Ru(0001) + 1/4 ML O (hcp hollows, 2×2), band of the in-plane vibration of H bonded to three Ru (the lower in wavenumber of 2 such; one mode per cell) at the reacting site after the step RuCp2 → C10H9Ru* + H* (RuCp2 dissociates at a C-H bond of a ring), A_cell = 1.0 nm² by rev-vdW-DF2 (remark: such values missed their lab check in r2SCAN+rVV10; the product may have lower forms) → harmonic wavenumber 658 cm-1
bare CoSi2(111), ending in a Si-Co-Si trilayer, surface Co atom (bonded to 7 Si, and to Nb of the adsorbate; 0.6 Å below the adsorbate-free surface's top heavy atom; one of 3 alike) beside reacted NbCl5 (split into Cl3Nb (on Co and Si) and 2 × Cl (on Si)), coverage 0.91 per nm² by r²SCAN+rVV10 (remark: other products may be lower) → shortest bond length Co-Si 2.28 Å, longest bond length Co-Si 2.36 Å, bond length Co-Nb (to the adsorbate) 2.66 Å
O vacancy with 2 N in place of 2 O beside it near the interface of amorphous Al2O3 on β-Ga2O3(-201), at a depth of 1.1 Å inside the β-Ga₂O₃, measured from interface 1 by TASK (remark: one site in one model; shallow levels aren't counted; involves a charge at which two N have bonded as N2 or its anion; the defect moves or rebonds away from this site; includes a wider rearrangement of the stack; a broken-symmetry spin state) → stable charge with the Fermi level at the VBM of β-Ga2O3 6 e, stable charge with the Fermi level at the CBM of β-Ga2O3 -2 e
reaction MoH2(EtCp)2* → MoH2(EtCp)* + (EtCp)* on Mo(110) precovered with 9.1 CO per nm², lateral cell area: 1.75 nm² by harmonic transition-state theory on optB88-vdW//rev-vdW-DF2 (remark: the same calculation in rev-vdW-DF2 missed its lab check on clean surfaces' barriers; the barrier may be far too high, as the path may not begin at the reactant's lowest pose; the barrier may be far too high, as the top wasn't joined to the reactant; no saddle, as the path falls straight to the products; may be too fast, as any rise to the separated fragments isn't counted) → log10 of the reaction probability per collision from the gas (300 °C, if the layer doesn't block it) 0.0
aluminum (Al) [Fm3̄m], Zr randomly substituted for Al, 5.8 defects per 100 lattice sites by DFT (PBEsol) → root-mean-square displacement of the atoms from their lattice sites 0.06 Å, largest principal strain against the perfect crystal at equal volume (in any cell, uncertain by up to 2 points) 0.9 %
gaseous Sb(OMe)3, name: trimethoxoantimony by binary-encounter-Bethe (BEB) theory on G0W0 levels//ωB97X-D3(BJ) (remark: not checked against measurements) → electron energy at the peak of the ionization cross section 79 eV
HF₂⁻-induced splitting of Ga(OH)₂(H₂O)-OGa(OH)₂(H₂O) (Ga₂O₃ model cluster) at its Ga–O bond under aqueous conditions, plus 3 explicit H2O, etchant conc. 1 M, route beginning with attachment of the incoming group to the metal by PBE0-D3(BJ)/SMD//B3LYP-D4 (remark: this method missed its lab check; includes the metal's uptake of water; the metal may hold too few waters; forms with a further bridge, which can be much lower, were left out) → Gibbs energy of the product complex relative to the separated reactants (25 °C) -17.6 kJ/mol
gas-phase dissociative ionization e⁻ + Hf(OMe)4(OMe2) → Hf(OMe)4⁺ + Me2O + 2 e⁻ by B2GP-PLYP-D3(BJ)//ωB97X-D3(BJ) (remark: not checked against measurements) → thermochemical threshold energy at 0 K 9.70 eV
CoAl [Pm-3m], in tension along [110], other stresses relaxed by DFT (r2SCAN) (remark: run without spin, though a magnetic state lies lower at the highest stress) → lowest phonon frequency (over a small supercell's wavevectors without the translations, negative if imaginary, at 7.5% tensile strain) 4.58 THz, lowest phonon frequency (over a small supercell's wavevectors without the translations, negative if imaginary, at 10% tensile strain) 4.09 THz
clean Si(001)-2×1, band of the symmetric C-H stretch of CH3 bonded to Si (one mode per cell) at the reacting site after the step SiH3CH3(g) → SiH2CH3* + H* (at neighbouring atoms of two dimers in one row (bare Si and bare Ge)), 2.4 nm² cell by r²SCAN+rVV10 (remark: not checked against measurements; the product may have lower forms) → infrared intensity (per cell, field normal to the surface) 0.2 km/mol
SiCl(CH₃)₃ + HBr → SiBr(CH₃)₃ + HCl (gas-phase protonolysis) by transition-state theory with Eckart tunneling on ωB97M-V//ωB97X-D3(BJ) (remark: this method missed its lab check on rates) → log10 of the rate constant in cm³ molecule⁻¹ s⁻¹ (100 °C, high-pressure limit) -33.9, log10 of the rate constant in cm³ molecule⁻¹ s⁻¹ (200 °C, high-pressure limit) -29.5, log10 of the rate constant in cm³ molecule⁻¹ s⁻¹ (300 °C, high-pressure limit) -26.6, log10 of the rate constant in cm³ molecule⁻¹ s⁻¹ (400 °C, high-pressure limit) -24.5
AlN(101̄0) with 1 ML NH₂ atop surface Al and 1 ML H atop surface N (one per site), band of the antisymmetric N-H stretch of hydrogen-bonded NH2 bonded to Al (2 modes per cell) at the reacting site after the step N-H* + N-Hf(NH2)3* → (N)2Hf(NH2)2* + NH3 (earlier: HfCl4 binds at N-H and loses Cl as HCl, then NH3 replaces the grafted group's Cl with NH2, releasing HCl (three times)), A_cell = 0.9 nm² by rev-vdW-DF2 (remark: the product may have lower forms) → harmonic wavenumber (intensity-weighted mean) 3460 cm-1
amorphous gallium zinc oxide with an atomic Ga:Zn ratio of 2:1, O atom (bonded to 2 Ga at 1.79 Å), no defects, quench #4 by DFT (r2SCAN) (remark: such values missed their lab check; a learned potential made the glass; the sign means little, as η is near 1) → quadrupole coupling C_Q of ¹⁷O 4.92 MHz, field-gradient asymmetry η 0.94
α-cristobalite SiO2(101) with 4.9 single silanols per nm², loss peak (mostly the O-C stretch of CH3 bonded to O) in the infrared difference spectrum (after less before, reacting groups only, field normal to the surface, 20 cm-1 line width) of the step O-Hf(OMe)3* → O-HfH(OMe)2* + H2C=O (earlier: Hf(OMe)4 monomer binds at O-H and loses OMe as MeOH), 1.6 nm² cell by r²SCAN+rVV10 (remark: such values missed their lab check in r2SCAN+rVV10; the product may have lower forms) → harmonic wavenumber 1207 cm-1
hydroxylated wurtzite ZnO(0001) (5.6 bridging OH/nm²), F atom (bonded to B, and to Zn of the surface; one of 2 alike) of intact adsorbed BF3, adsorbate coverage of 0.92 per nm² by r²SCAN ΔSCF on r²SCAN+rVV10 geometries (remark: not checked against measurements; the slab has an unscreened polarization field; a bond of the surface opens) → core-level F 1s binding-energy shift (relative to F bonded to B in gaseous BF3) -5.47 eV, initial-state part of the F 1s shift (relative to F bonded to B in gaseous BF3) -3.17 eV, final-state (screening) part of the F 1s shift (relative to F bonded to B in gaseous BF3) -2.30 eV
ZB gallium arsenide, H at an interstitial site complexed with a B atom occupying a Ga lattice site (Hᵢ–B_Ga), defect charge -1, point group C3v by RPBE at r²SCAN's lattice → bond length B-H (at the defect, 64-site cell, one k-point) 1.214 Å
amorphous In2O3, O atom (bonded to 3 In; 3.15 Å from the defect) at an O vacancy with one H 2.5 Å away (charge -1; as H on metal; the missing O was bonded to 3 In; the metals nearest to the vacant site are In at 1.7 Å, In at 2.0 Å, In at 2.5 Å, In at 3.3 Å and In at 4.0 Å) by HSE06 on r²SCAN geometries (remark: such values missed their lab check; a learned potential made the glass; it may ionize in a larger cell; metals trap two of the electrons, and in HSE06 such forms are almost never as stable as charge +1) → quadrupole coupling C_Q of ¹⁷O 4.71 MHz
reaction 3 WOF4(g) + 3/4 (CH3)3CNH2(g) → W(s) + 2 WF6(g) + 3 CO(g) + 33/8 H2(g) + 3/8 N2(g) by CCSD(T) with measured sublimation enthalpies → reaction enthalpy at 298 K 5.92 eV
MgZn7Se8 [F-43m], In on Zn's site, an ordered alloy, on the 4b site with 4 Se neighbours at a mean 2.47 Å by DFT (r2SCAN) → Bader charge of the In atom (defect charge +1) 1.18 e
B(OH)₂-OSi(OH)₃ + H₃PO₄ reaction in water (B–O cleavage, borosilicate glass cluster model), no extra explicit waters, [etchant] = 1 mol/L, by an associative mechanism by ωB97M-V/SMD//B3LYP-D4 (remark: this method missed its lab check) → gas-phase electronic part of the Gibbs energy barrier at 25 °C -19.5 kJ/mol, continuum solvation part of the Gibbs energy barrier at 25 °C 30.9 kJ/mol, zero-point part of the Gibbs energy barrier at 25 °C -8.3 kJ/mol, thermal enthalpy part of the Gibbs energy barrier at 25 °C 0.8 kJ/mol, entropic (-TΔS) part of the Gibbs energy barrier at 25 °C 48.3 kJ/mol
clean rutile GeO₂(110), ordered monolayer of the phosphonic acid C18H39O3P (R-PO(OH)2 → RPO3H* + H*, R = octadecyl, H* on a surface anion), Γ = 4.2 molecules nm⁻², 3/cell by rev-vdW-DF2 (remark: this kind of calculation missed its lab check; sensitive to the slab's thickness; not every molecule is bonded to the surface; protons moved, so the layer isn't quite the equation's product) → monolayer thickness (from the uncoated surface's top atom to the molecules', not counting H) 19.5 Å
germanium telluride (GeTe) [R3m], polar rhombohedral phase, (101̄1)[1̄21̄0] shear, remaining stresses relaxed by DFT (r2SCAN) → shear modulus (at small strain) 39 GPa
gaseous IrMe(CO)4, name: tetracarbonyl(methyl)iridium by binary-encounter-Bethe (BEB) theory on G0W0 levels//ωB97X-D3(BJ) (remark: not checked against measurements) → total electron-impact ionization cross section at 70 eV 21.1 Å², total electron-impact ionization cross section at 100 eV 21.1 Å², total electron-impact ionization cross section at 200 eV 17.6 Å², total electron-impact ionization cross section at 500 eV 10.8 Å², total electron-impact ionization cross section at 1000 eV 6.63 Å²
wurtzite GaN [P63mc], Sn on Ga's site next to interstitial H, net spin 0 μB at charge +2 and 1 μB at charge +1, in a metastable form at charge +2 by hybrid DFT (HSE06) (remark: one charge is never the lowest (negative U); the pair isn't bound at some charges; one vibration describes it poorly; such values missed their lab check) → Huang Rhys factor (charge +2, from the geometry of charge +1) 32, effective phonon energy (charge +2, along the +2/+1 configuration coordinate) 41 meV, effective phonon energy (charge +1, along the +2/+1 configuration coordinate) 48 meV, emission width at 0 K (hole capture at charge +1) 0.37 eV